Computed values

PET-OMat-S (machine-learned potential) run on Co2PtNi2 (space group R-3m, no. 166) finished: minimum optical phonon frequency ω_min at the Γ point (imaginary modes negative) = 69.25 1/cm